Relaxed structures from a DFT study of Si at the Σ7 (321)[-111] symmetric tilt grain boundary in bcc W

They can include metastable forms and reference structures, such as a clean host or a free molecule. Learned potentials proposed many of the starting structures, and made any amorphous part.

A periodic cell (SiW149), relaxed in r2SCAN with the first 20 atoms held:
150
Lattice="7.3185 6.8458 0 -6.4037 6.8458 0 0 0 25.9923" pbc="T T T"
W 0.449 1.199 0.609
W -3.21 8.045 0.609
W -0.466 8.045 0.609
W 2.279 8.045 0.609
W 5.023 8.045 0.609
W -3.27 3.723 1.105
W -0.526 3.723 1.105
W 2.218 3.723 1.105
W -1.441 10.569 1.105
W 1.303 10.569 1.105
W -4.956 8.118 24.26
W -2.211 8.118 24.26
W 0.534 8.118 24.26
W 3.278 8.118 24.26
W 6.022 8.118 24.26
W -4.142 5.716 25.335
W -1.397 5.716 25.335
W 1.347 5.716 25.335
W 4.092 5.716 25.335
W 0.432 12.562 25.335
W -4.156 6.09 2.153
W -1.411 6.089 2.155
W 1.333 6.09 2.154
W 4.077 6.09 2.154
W 0.417 12.935 2.154
W -1.402 1.738 3.019
W 1.343 1.736 3.018
W -2.317 8.582 3.018
W 0.428 8.583 3.018
W 3.172 8.583 3.018
W 0.414 4.149 3.778
W 3.158 4.149 3.778
W -2.331 4.151 3.78
W -0.501 10.995 3.778
W 2.244 10.996 3.779
W -5.993 6.598 4.673
W -3.249 6.598 4.675
W -0.505 6.599 4.674
W 2.239 6.599 4.674
W 4.984 6.599 4.673
W -0.502 2.209 5.52
W 2.241 2.209 5.52
W -1.416 9.055 5.519
W 1.328 9.056 5.52
W 4.072 9.056 5.521
W -4.16 4.642 6.339
W -1.416 4.64 6.339
W 1.327 4.642 6.337
W 4.074 4.642 6.334
W 0.414 11.488 6.336
W -5.069 7.101 7.201
W -2.326 7.1 7.198
W 0.418 7.101 7.199
W 3.164 7.102 7.198
W 5.91 7.103 7.199
W -2.322 2.697 8.083
W 0.424 2.698 8.085
W -3.235 9.542 8.072
W -0.491 9.541 8.076
W 2.253 9.542 8.081
W 2.239 5.122 8.845
W 4.989 5.123 8.848
W -3.246 5.12 8.86
W -0.506 5.125 8.856
W 1.33 11.962 8.853
W -0.485 0.756 9.736
W -4.136 7.603 9.733
W -1.395 7.607 9.738
W 1.349 7.602 9.736
W 4.088 7.601 9.736
W -1.376 3.148 10.72
W 1.377 3.151 10.688
W -2.284 9.997 10.686
W 0.467 9.987 10.712
W 3.206 9.992 10.726
W 3.123 5.586 11.248
W -5.118 5.581 11.258
W -2.373 5.602 11.272
W 0.375 5.586 11.266
W 5.86 5.576 11.257
W 0.463 1.111 12.318
W -3.209 7.993 12.332
W -0.448 7.973 12.347
W 5.038 7.957 12.347
W 2.296 7.952 12.354
W -4.111 5.634 13.598
W -1.344 5.621 13.61
W 1.388 5.555 13.614
W 4.113 5.572 13.606
W 0.458 12.477 13.599
W -0.378 3.122 14.109
W -1.311 9.946 14.131
W 1.423 9.96 14.103
W 4.197 9.957 14.101
Si 2.331 3.103 14.261
W 0.514 0.77 15.128
W -0.412 7.586 15.149
W 2.32 7.582 15.136
W 5.066 7.582 15.132
W -3.162 7.588 15.167
W -2.26 5.105 16.011
W 0.487 5.11 16.044
W 3.227 5.106 16.033
W 2.316 11.943 16.004
W -0.421 11.951 16.01
W -1.329 2.686 16.774
W 1.415 2.691 16.801
W -2.248 9.54 16.781
W 0.507 9.532 16.777
W 3.249 9.534 16.768
W -4.065 7.086 17.67
W -1.317 7.084 17.674
W 1.424 7.095 17.674
W 4.168 7.088 17.666
W 6.912 7.09 17.659
W -3.159 4.633 18.513
W -0.417 4.637 18.523
W 2.333 4.639 18.531
W -1.322 11.482 18.519
W 1.418 11.48 18.513
W 0.501 2.204 19.34
W -3.156 9.05 19.343
W -0.416 9.052 19.331
W 2.334 9.051 19.332
W 5.077 9.051 19.332
W -4.994 6.593 20.192
W -2.248 6.593 20.197
W 0.495 6.595 20.2
W 3.243 6.595 20.195
W 5.985 6.594 20.194
W -1.34 4.152 21.077
W 1.405 4.154 21.078
W 4.152 4.154 21.078
W 0.491 10.999 21.073
W 3.234 11 21.073
W 1.416 8.576 21.85
W -0.414 1.727 21.852
W -4.074 8.574 21.852
W -1.328 8.575 21.852
W 4.161 8.575 21.85
W -3.184 6.095 22.731
W -0.438 6.095 22.734
W 2.306 6.095 22.734
W 5.052 6.095 22.732
W 1.391 12.94 22.732
W -2.294 3.702 23.704
W 0.45 3.701 23.706
W 3.195 3.702 23.706
W -0.464 10.547 23.707
W 2.28 10.547 23.706

A slab (SiW149), relaxed in r2SCAN with the first 20 atoms held:
150
Lattice="7.3185 6.8458 0 -6.4037 6.8458 0 0 0 37.47" pbc="T T F"
W -4.955 8.103 17.14
W -2.21 8.103 17.14
W 0.534 8.103 17.14
W 3.279 8.103 17.14
W 6.023 8.103 17.14
W -4.148 5.714 18.23
W -1.404 5.714 18.23
W 1.34 5.714 18.23
W 4.085 5.714 18.23
W 0.426 12.56 18.23
W 0.452 1.221 19.475
W -3.207 8.066 19.475
W -0.463 8.066 19.475
W 2.282 8.066 19.475
W 5.026 8.066 19.475
W -3.259 3.733 19.985
W -0.514 3.733 19.985
W 2.23 3.733 19.985
W -1.43 10.579 19.985
W 1.315 10.579 19.985
W -4.159 5.557 6.502
W -1.415 5.557 6.502
W 1.33 5.557 6.502
W 4.074 5.557 6.502
W 0.415 12.403 6.502
W -0.473 3.159 7.254
W 2.271 3.159 7.254
W -1.388 10.005 7.254
W 1.356 10.005 7.254
W 4.101 10.004 7.254
W 0.518 0.731 7.964
W -3.141 7.576 7.964
W -0.397 7.576 7.964
W 2.348 7.576 7.964
W 5.092 7.576 7.964
W -2.242 5.128 8.86
W 0.502 5.128 8.86
W 3.247 5.128 8.86
W -0.413 11.973 8.86
W 2.332 11.973 8.86
W -1.314 2.678 9.692
W 1.43 2.678 9.692
W -2.229 9.524 9.692
W 0.515 9.524 9.692
W 3.26 9.524 9.692
W -4.058 7.082 10.536
W -1.314 7.082 10.536
W 1.43 7.082 10.536
W 4.175 7.082 10.536
W 6.919 7.082 10.536
W -3.169 4.63 11.416
W -0.424 4.63 11.416
W 2.32 4.631 11.416
W -1.339 11.476 11.417
W 1.405 11.476 11.416
W 0.495 2.189 12.237
W -3.164 9.035 12.237
W -0.419 9.035 12.237
W 2.325 9.035 12.237
W 5.069 9.035 12.237
W -4.998 6.588 13.085
W -2.254 6.588 13.085
W 0.491 6.588 13.085
W 3.235 6.588 13.085
W 5.979 6.587 13.085
W -1.338 4.146 13.96
W 1.406 4.146 13.96
W 4.151 4.146 13.96
W 0.492 10.992 13.96
W 3.236 10.992 13.96
W -0.415 1.722 14.735
W -4.074 8.568 14.735
W -1.329 8.568 14.735
W 1.415 8.568 14.735
W 4.16 8.568 14.735
W -3.18 6.085 15.613
W -0.436 6.084 15.614
W 2.308 6.084 15.614
W 5.053 6.084 15.614
W 1.394 12.93 15.614
W -2.299 3.697 16.599
W 0.445 3.697 16.599
W 3.19 3.697 16.598
W -0.469 10.543 16.599
W 2.275 10.543 16.598
W -4.138 6.103 21.021
W -1.397 6.103 21.025
W 1.349 6.104 21.024
W 4.092 6.104 21.026
W 0.431 12.951 21.027
W -1.39 1.75 21.889
W 1.355 1.751 21.887
W -2.306 8.596 21.889
W 0.439 8.595 21.888
W 3.184 8.596 21.887
W -2.315 4.165 22.658
W 0.43 4.164 22.656
W 3.174 4.165 22.655
W -0.486 11.01 22.656
W 2.258 11.009 22.654
W -5.979 6.608 23.54
W -3.237 6.611 23.548
W -0.487 6.611 23.546
W 2.254 6.61 23.548
W 4.997 6.612 23.548
W -0.49 2.218 24.384
W 2.253 2.22 24.384
W -1.405 9.066 24.382
W 1.339 9.065 24.383
W 4.082 9.065 24.383
W -1.402 4.65 25.209
W 4.085 4.648 25.214
W -4.148 4.651 25.212
W 1.341 4.652 25.211
W 0.427 11.499 25.213
W -2.314 7.096 26.049
W -5.067 7.101 26.061
W 0.422 7.102 26.065
W 3.168 7.102 26.061
W 5.913 7.102 26.058
W -2.297 2.714 26.934
W 0.448 2.713 26.936
W -3.211 9.555 26.924
W -0.465 9.561 26.929
W 2.277 9.556 26.932
W -3.204 5.14 27.767
W -0.457 5.138 27.778
W 2.283 5.144 27.775
W 5.023 5.146 27.772
W 1.365 11.994 27.781
W -4.154 7.589 28.545
W -0.493 0.755 28.608
W -1.419 7.595 28.604
W 1.344 7.597 28.617
W 4.091 7.598 28.613
W -1.388 3.205 29.507
W 1.4 3.156 29.519
W -2.267 10.05 29.511
W 3.193 10.046 29.51
W 0.459 10.06 29.504
W -2.339 5.64 30.198
W 0.385 5.623 30.203
W 3.114 5.634 30.218
W 5.856 5.623 30.213
W -5.086 5.675 30.202
W 0.314 1.182 30.944
Si -3.322 8.043 30.941
W -0.595 8.027 30.934
W 2.175 8.023 30.973
W 4.906 8.014 30.974

A slab (SiW150), relaxed in r2SCAN with the first 20 atoms held:
151
Lattice="7.3185 6.8458 0 -6.4037 6.8458 0 0 0 37.47" pbc="T T F"
W -4.955 8.103 17.14
W -2.21 8.103 17.14
W 0.534 8.103 17.14
W 3.279 8.103 17.14
W 6.023 8.103 17.14
W -4.148 5.714 18.23
W -1.404 5.714 18.23
W 1.34 5.714 18.23
W 4.085 5.714 18.23
W 0.426 12.56 18.23
W 0.452 1.221 19.475
W -3.207 8.066 19.475
W -0.463 8.066 19.475
W 2.282 8.066 19.475
W 5.026 8.066 19.475
W -3.259 3.733 19.985
W -0.514 3.733 19.985
W 2.23 3.733 19.985
W -1.43 10.579 19.985
W 1.315 10.579 19.985
W -4.159 5.557 6.501
W -1.415 5.557 6.501
W 1.33 5.557 6.501
W 4.074 5.557 6.501
W 0.415 12.403 6.501
W -0.473 3.159 7.254
W 2.271 3.159 7.254
W -1.388 10.004 7.254
W 1.357 10.004 7.254
W 4.101 10.004 7.254
W 0.518 0.731 7.963
W -3.141 7.576 7.963
W -0.397 7.576 7.963
W 2.348 7.576 7.963
W 5.092 7.576 7.963
W -2.242 5.128 8.859
W 0.502 5.128 8.859
W 3.247 5.128 8.859
W -0.413 11.973 8.859
W 2.332 11.973 8.859
W -1.314 2.678 9.691
W 1.43 2.678 9.691
W -2.229 9.524 9.691
W 0.515 9.524 9.691
W 3.26 9.524 9.691
W -4.058 7.082 10.535
W -1.314 7.082 10.535
W 1.43 7.082 10.535
W 4.175 7.082 10.535
W 6.919 7.082 10.535
W -3.169 4.63 11.416
W -0.424 4.63 11.416
W 2.32 4.631 11.416
W -1.339 11.476 11.416
W 1.405 11.476 11.416
W 0.495 2.189 12.237
W -3.164 9.035 12.237
W -0.419 9.035 12.237
W 2.325 9.035 12.237
W 5.069 9.035 12.237
W -4.998 6.588 13.084
W -2.254 6.588 13.084
W 0.491 6.588 13.085
W 3.235 6.588 13.084
W 5.979 6.588 13.085
W -1.338 4.146 13.96
W 1.407 4.146 13.96
W 4.151 4.146 13.96
W 0.492 10.992 13.96
W 3.236 10.992 13.96
W -0.415 1.723 14.735
W -4.074 8.568 14.735
W -1.33 8.568 14.735
W 1.415 8.568 14.735
W 4.159 8.568 14.735
W -3.18 6.084 15.614
W -0.436 6.084 15.614
W 2.308 6.084 15.614
W 5.053 6.084 15.614
W 1.394 12.93 15.614
W -2.299 3.697 16.599
W 0.445 3.697 16.599
W 3.19 3.697 16.599
W -0.469 10.543 16.599
W 2.275 10.543 16.599
W -4.141 6.104 21.025
W -1.396 6.104 21.025
W 1.348 6.104 21.025
W 4.093 6.103 21.024
W 0.433 12.95 21.024
W -1.39 1.749 21.886
W 1.356 1.75 21.889
W -2.304 8.596 21.888
W 0.439 8.596 21.888
W 3.184 8.594 21.886
W -2.315 4.165 22.655
W 0.43 4.164 22.656
W 3.174 4.165 22.656
W -0.486 11.01 22.655
W 2.257 11.01 22.652
W -5.978 6.61 23.548
W -3.233 6.61 23.548
W -0.49 6.612 23.546
W 2.253 6.609 23.547
W 4.999 6.609 23.547
W -0.488 2.22 24.38
W 2.256 2.219 24.383
W -1.408 9.065 24.386
W 1.336 9.064 24.381
W 4.081 9.066 24.376
W 1.344 4.649 25.215
W -4.15 4.656 25.209
W -1.401 4.651 25.209
W 4.085 4.65 25.214
W 0.427 11.495 25.212
W -5.062 7.104 26.06
W -2.32 7.101 26.065
W 0.422 7.099 26.066
W 3.168 7.096 26.064
W 5.914 7.102 26.061
W -2.308 2.703 26.898
W 0.453 2.705 26.928
W -3.21 9.556 26.943
W -0.476 9.559 26.936
W 2.266 9.557 26.924
W -0.46 5.144 27.766
W -3.211 5.151 27.768
W 2.275 5.151 27.781
W 5.027 5.152 27.779
W 1.359 11.999 27.771
W -0.469 0.75 28.607
W -4.126 7.581 28.624
W -1.386 7.585 28.634
W 1.349 7.608 28.602
W 4.084 7.594 28.606
W -1.444 3.17 29.376
W 1.384 3.194 29.535
W 3.154 10.05 29.471
W -2.293 10.056 29.513
W 0.434 10.056 29.507
W -5.091 5.615 30.218
W 3.141 5.652 30.217
W 5.873 5.663 30.231
W -2.346 5.593 30.262
W 0.399 5.627 30.276
W 0.383 1.207 31.012
W -3.295 8.002 30.984
W -0.562 8.038 30.981
W 2.192 8.049 30.957
W 4.935 8.095 30.978
Si -0.334 3.594 31.613

A slab (SiW149), relaxed in r2SCAN with the first 20 atoms held:
150
Lattice="7.3185 6.8458 0 -6.4037 6.8458 0 0 0 37.47" pbc="T T F"
W -4.955 8.103 17.14
W -2.21 8.103 17.14
W 0.534 8.103 17.14
W 3.279 8.103 17.14
W 6.023 8.103 17.14
W -4.148 5.714 18.23
W -1.404 5.714 18.23
W 1.34 5.714 18.23
W 4.085 5.714 18.23
W 0.426 12.56 18.23
W 0.452 1.221 19.475
W -3.207 8.066 19.475
W -0.463 8.066 19.475
W 2.282 8.066 19.475
W 5.026 8.066 19.475
W -3.259 3.733 19.985
W -0.514 3.733 19.985
W 2.23 3.733 19.985
W -1.43 10.579 19.985
W 1.315 10.579 19.985
W -4.159 5.557 6.501
W -1.414 5.557 6.501
W 1.33 5.557 6.501
W 4.075 5.557 6.501
W 0.415 12.402 6.501
W -0.473 3.158 7.254
W 2.271 3.158 7.254
W -1.388 10.004 7.254
W 1.357 10.004 7.254
W 4.101 10.004 7.254
W 0.518 0.73 7.964
W -3.141 7.576 7.964
W -0.397 7.576 7.964
W 2.348 7.576 7.964
W 5.092 7.576 7.964
W -2.242 5.127 8.859
W 0.502 5.127 8.859
W 3.247 5.127 8.859
W -0.413 11.973 8.859
W 2.332 11.973 8.859
W -1.314 2.678 9.691
W 1.43 2.678 9.691
W -2.229 9.523 9.691
W 0.515 9.523 9.691
W 3.26 9.523 9.691
W -4.058 7.082 10.536
W -1.314 7.081 10.536
W 1.43 7.082 10.536
W 4.175 7.082 10.535
W 6.919 7.082 10.536
W -3.169 4.63 11.416
W -0.424 4.63 11.416
W 2.32 4.63 11.416
W -1.339 11.476 11.416
W 1.405 11.476 11.416
W 0.495 2.189 12.237
W -3.164 9.034 12.237
W -0.419 9.034 12.237
W 2.325 9.034 12.237
W 5.069 9.034 12.237
W -4.998 6.587 13.085
W -2.254 6.587 13.085
W 0.49 6.587 13.085
W 3.235 6.587 13.085
W 5.979 6.587 13.085
W -1.338 4.146 13.96
W 1.407 4.146 13.96
W 4.151 4.146 13.96
W 0.492 10.992 13.96
W 3.236 10.992 13.96
W -0.415 1.722 14.735
W -4.074 8.568 14.735
W -1.33 8.568 14.735
W 1.415 8.568 14.735
W 4.159 8.568 14.735
W -3.181 6.084 15.614
W -0.436 6.084 15.614
W 2.308 6.084 15.614
W 5.052 6.084 15.614
W 1.393 12.93 15.614
W -2.299 3.697 16.599
W 0.445 3.697 16.6
W 3.19 3.697 16.599
W -0.47 10.543 16.6
W 2.275 10.543 16.599
W -4.142 6.104 21.024
W -1.4 6.103 21.025
W 1.347 6.104 21.022
W 4.091 6.104 21.024
W 0.433 12.95 21.023
W -1.389 1.749 21.888
W 1.353 1.748 21.888
W -2.306 8.595 21.889
W 0.439 8.596 21.888
W 3.184 8.597 21.887
W 0.426 4.162 22.649
W -2.316 4.164 22.655
W 3.171 4.163 22.655
W -0.485 11.011 22.655
W 2.258 11.011 22.657
W -0.49 6.606 23.548
W 2.253 6.61 23.544
W 5.001 6.611 23.545
W -5.978 6.608 23.55
W -3.235 6.61 23.551
W -0.489 2.224 24.384
W 2.255 2.22 24.387
W -1.405 9.065 24.383
W 1.338 9.067 24.38
W 4.083 9.065 24.383
W -4.143 4.649 25.215
W 4.089 4.647 25.201
W -1.401 4.65 25.215
W 1.345 4.651 25.211
W 0.423 11.496 25.219
W 3.167 7.103 26.045
W -5.063 7.099 26.063
W -2.32 7.1 26.064
W 0.418 7.103 26.051
W 5.916 7.101 26.053
W -2.296 2.707 26.936
W 0.448 2.706 26.936
W -0.464 9.549 26.934
W -3.206 9.553 26.934
W 2.279 9.559 26.931
W 2.28 5.142 27.722
W -3.209 5.141 27.784
W -0.466 5.139 27.774
W 5.003 5.156 27.769
W 1.366 11.99 27.774
W -0.473 0.754 28.607
W -4.136 7.592 28.616
W -1.395 7.592 28.613
W 1.366 7.571 28.583
W 4.091 7.589 28.588
W -1.376 3.196 29.529
W 1.386 3.232 29.495
W 0.455 10.029 29.511
W 3.188 10.04 29.522
W -2.29 10.066 29.509
W -5.121 5.624 30.222
W -2.36 5.625 30.218
W 5.864 5.617 30.183
W 0.404 5.65 30.195
Si 3.131 5.572 30.254
W 2.164 7.968 30.93
W 4.895 7.962 30.942
W 0.33 1.181 30.954
W -3.313 8.012 30.965
W -0.57 8.04 30.96
